Calculated properties

Crystal & Space group & Case & Theory & Remark & Result \\
\hline
O-site vacancy in 3:1 In:Ga amorphous oxide (cation atomic ratio) & - & 180-atom sample no. 5, Fermi level at the conduction band minimum, against ½O2 & HSE06 & a learned potential made the glass; not checked against measurements & formation energy E^f[X^q] of the lowest-energy site, q = 0 2.26 eV \\
gaseous Zr(SH) & - & name: (sulfanyl)zirconium & ωB97M-V//ωB97X-D3(BJ) & a ground state's spin is unsure; the neutral has a lower form & GS spin multiplicity 4 \\
gaseous SnH2(CF3) & - & name: dihydrido(trifluoromethyl)tin & binary-encounter-Bethe (BEB) theory on Hartree-Fock orbitals with an ωB97M-V threshold & not checked against measurements & total electron-impact ionization cross section at 70 eV 8.22 Å²; total electron-impact ionization cross section at 100 eV 8.32 Å²; total electron-impact ionization cross section at 200 eV 7.07 Å²; total electron-impact ionization cross section at 500 eV 4.43 Å²; total electron-impact ionization cross section at 1000 eV 2.77 Å² \\
elementary step HN(CH$_{3}$)$_{2}$* + * → N(CH$_{3}$)$_{2}$* + H* on Mo$_{5}$Si$_{3}$(110) with Si termination & - & - & harmonic transition-state theory on optB88-vdW//rev-vdW-DF2 & the same calculation in rev-vdW-DF2 missed its lab check on barriers & log10 of the forward rate coefficient in s⁻¹ at 200 °C 6.0; log10 of the forward rate coefficient in s⁻¹ at 300 °C 7.3; log10 of the forward rate coefficient in s⁻¹ at 400 °C 8.2; log10 of the reverse rate constant in s⁻¹ at 300 °C, per site at unit coverages -0.3; log10 of the reactive sticking coefficient at 300 °C -0.8 \\
the reaction CH2CO* + O* → CHCO* + OH* on W(110) & - & - & optB88-vdW//rev-vdW-DF2 & not checked against measurements & energy change of the surface reaction, each species adsorbed on its own 0.68 eV \\
amorphous phase of InGaZnO$_{4}$ (270 K/ps quench) & - & In atom (with a share of the trapped electrons; neighbours O at 2.14, 2.28, 2.29, 2.37 and 2.50 Å; nearest metal Zn at 2.75 Å; 2.65 Å from the defect) at interstitial H (charge -1; as a hydroxyl; nearest metals Zn at 2.4 Å, Ga at 2.4 Å, Ga at 2.5 Å, In at 2.7 Å and Zn at 2.7 Å) & r²SCAN & not checked against measurements; a learned potential made the glass; the structure isn't a minimum in HSE06; it may ionize in a larger cell; metals trap two of the electrons, and in HSE06 such forms are almost never as stable as charge +1; without the cell's charged background, about 0.2 eV higher per unit of positive charge; with the core hole its sign may differ & In 1s binding energy shift in the initial-state approximation, relative to the In mean in the pristine film 0.14 eV; change in the atom's initial-state In 1s binding energy on introducing the defect -0.05 eV \\
Si$_{40}$C$_{44}$H$_{60}$ model of a-SiC:H at 42 at% H & - & reaction Si-Si + HF → Si-F + H-Si of one molecule with one Si-Si bond, at one 2.21 Å bond picked as typical, with the attacked Si bonded to 1 H, 2 C and 1 Si, and the leaving Si to 3 C and 1 Si at angles of 88°, 100° and 115° to the bond & r2SCAN on r2SCAN+rVV10 geometries & not checked against measurements; the glass is a bond-switching model & E(pre-reaction complex) − E(empty glass) − E(free molecule) -0.27 eV \\
wurtzite ZnO containing 33.3 at.% calcium relative to total cations & - & stress-free, one quasi-random Zn32Ca16O48 cell, single domain & LDA & not checked against measurements & stiffness tensor element c$_{11}$ 171 GPa; stiffness tensor element c$_{12}$ 118 GPa; stiffness tensor element c$_{13}$ 107 GPa; stiffness tensor element c$_{33}$ 127 GPa; stiffness tensor element c$_{44}$ 34 GPa \\
Mg,O-codoped wurtzite GaN with 4.17% of the cation sites occupied by Mg and 4.17% of the anion sites by O & - & stress-free, one quasi-random Ga46Mg2N46O2 cell, uniform polarization reversal through the layered hexagonal structure & PBEsol & the same calculation in r2SCAN+rVV10 missed its lab check; real films switch at far lower fields & E$_{c}$ (intrinsic, max. path slope, forward) 37.8 MV/cm; intrinsic switching field from the maximum slope of the energy path, backward 37.8 MV/cm \\
the reaction SiBr3* → SiBr2* + Br* on Mo(321) & - & - & harmonic transition-state theory on r2SCAN+rVV10//rev-vdW-DF2 & the same calculation in rev-vdW-DF2 missed its lab check on barriers; a reactant or product has no intact minimum; further bonds break past the saddle & log10 of the forward rate coefficient in s⁻¹ at 200 °C 11.5; log10 of the forward rate coefficient in s⁻¹ at 300 °C 11.7; log10 of the forward rate coefficient in s⁻¹ at 400 °C 11.8 \\
Al on Ta's site in amorphous TaC & - & mean over sites & r²SCAN & not checked against measurements; a learned potential made the glass; some hops don't start from their lowest state; some hops end in hardly any well; sites were chosen for an easy hop of the host's atom & migration barrier into a neighboring Ta vacancy 0.34 eV \\
SF$_{6}$ on bare TiO$_{2}$ anatase (101) & - & coverage 0.86 per nm², intact & ωB97M-V//r2SCAN+rVV10 & not checked against measurements & E$_{ads}$ (negative for stable adsorption) -0.35 eV \\
SiMe3Cl adsorbed on Si(110), with one H on each top Si atom & - & coverage 0.80 per nm², intact & r2SCAN+rVV10 & - & surface deformation energy 0.00 eV; E$_{def}$(adsorbate) 0.00 eV; interaction term of the adsorption energy, with adsorbate and surface in their deformed geometries -0.30 eV; nonlocal dispersion contribution to the adsorption energy -0.23 eV \\
amorphous Si2N2O & - & reaction Si-N + HBr → Si-Br + H-N of one molecule with one Si-N bond, at one 1.72 Å bond picked for a low transition state, with the attacked Si bonded to 1 O and 3 N, and the leaving N to 3 Si at angles of 87° and 122° to the bond & r2SCAN on r2SCAN+rVV10 geometries & barely checked against measurements; a learned potential made the glass; probably about 0.2 eV too low, to judge by coupled cluster on molecules; the highest of 2 saddles; the attacked bond doesn't fully break & energy of the transition state with respect to the separated reactants (free molecule and glass) 1.07 eV; barrier height from the molecule's lowest-energy configuration adjacent to the bond 0.21 eV \\
Cu2ZrIn & Fm-3m & r2SCAN structure & r2SCAN + Boltzmann transport with a constant mean free path & not checked against measurements & transverse orbital magnetoresistance ratio averaged over three axes for field times mean free path of 100 T nm 0.20 %; transverse orbital magnetoresistance ratio averaged over three axes for field times mean free path of 1000 T nm 11 %; relative resistivity change from orbital motion in a longitudinal magnetic field, averaged over three axes at Bℓ = 100 T nm 0.27 %; relative resistivity change from orbital motion in a longitudinal magnetic field, averaged over three axes at Bℓ = 1000 T nm 14 % \\
formation of SiN(CH$_{3}$)$_{2}$* and an adsorbed iodine atom from SiIN(CH$_{3}$)$_{2}$* on silicon-terminated C49-type TiSi$_{2}$(021) (Miller indices for a < c < b) & - & - & rev-vdW-DF2 & - & breaking Si-I bond distance at the TS 3.07 Å; TS imaginary mode frequency with a frozen slab (absolute value) 72 cm⁻¹; net charge on the adsorbate at the saddle point (Bader partitioning) -0.23 e; change in forward activation energy on including zero-point energy -0.04 eV \\
loss of one H atom from adsorbed BH$_{2}$Cl to the Rh(211) surface, leaving BHCl* and H* & - & - & rev-vdW-DF2 & not checked against measurements & energy change of the surface reaction, each species adsorbed on its own -0.35 eV \\
a-InGaO (In:Ga = 1:2) & - & O atom (bonded to 3 Ga; 2.44 Å from the defect) at an O vacancy holding two H (charge +2; as one H on metal and a hydroxyl; the missing O was bonded to 4 Ga; nearest metals Ga at 1.8 Å, Ga at 2.0 Å, Ga at 2.2 Å, Ga at 2.2 Å and Ga at 3.3 Å) & r²SCAN & not checked against measurements; a learned potential made the glass; without the cell's charged background, about 0.2 eV higher per unit of positive charge; with the core hole its sign may differ & O 1s binding energy shift in the initial-state approximation, relative to the O mean in the pristine film -0.07 eV; change in the atom's initial-state O 1s binding energy on introducing the defect 0.57 eV \\
unsupported 8-cation-layer (110) slab cleaved from ferroelectric o-ZrO$_{2}$ (Pca21) & - & polar axis c, with 3 HF taken up on each face per 37 Å² cell & LDA on r2SCAN+rVV10 geometries & not checked against measurements; sensitive to the arrangement of H & abs(E$_{vac}$(top face) − E$_{vac}$(bottom face)) 0.01 eV \\
amorphous SiO$_{2}$ with one OH group per six Si atoms (Si$_{36}$O$_{75}$H$_{6}$ model) & - & reaction Si-OH + H2O → Si-OH + H2O of one molecule with one Si-OH bond, at one 1.6 Å bond picked as typical, with the attacked Si bonded to 4 O, and the leaving O to 1 H and 1 Si at an angle of 126° to the bond & PBE0-D3(BJ) on r2SCAN+rVV10 geometries & barely checked against measurements; the glass is a bond-switching model; probably about 0.2 eV too low, to judge by coupled cluster on molecules & energy of the transition state with respect to the separated reactants (free molecule and glass) 0.94 eV \\
Mg-Hf co-doped wurtzite AlN with 25% Mg and 25% Hf on the cation sites & - & stress-free, one quasi-random Al24Mg12Hf12N48 cell & r²SCAN & - & √(C$_{33}$^D/ρ) 6.62 km s⁻¹ \\
the reaction NH3* + I* → NH2* + HI* on Si-terminated tetragonal MoSi2(112) & - & - & rev-vdW-DF2 & - & breaking N-H bond distance at the TS 2.56 Å; length of the forming H-I bond in the transition state 1.64 Å; TS imaginary mode frequency with a frozen slab (absolute value) 215 cm⁻¹; net charge on the adsorbate at the saddle point (Bader partitioning) -0.76 e; change in forward activation energy on including zero-point energy -0.21 eV \\
clean MgO(100) surface & - & etch step *Mg + *OH + HF(g) → *Mg-F + H2O(g) (HF turning OH into H2O; once the site has reacted with 1 HF), 1.41 nm² cell & r2SCAN+rVV10 & - & Δμ per cell along the outward normal (final minus initial surface, any gaseous product removed) 0.09 e Å \\
hexagonal gallium mononitride & - & S–vacancy defect pair (S$_{N}$–v$_{Ga}$), charge -2, atom: Ga with 3 N at 1.92 to 1.94 Å and 1 S at 2.25 Å, 2.3 Å from the defect & HSE06 ΔSCF on r2SCAN geometries & such values missed their lab check, which had only other elements & Ga 2p core-electron binding energy shift (ΔCEBE) relative to the pristine lattice -0.47 eV \\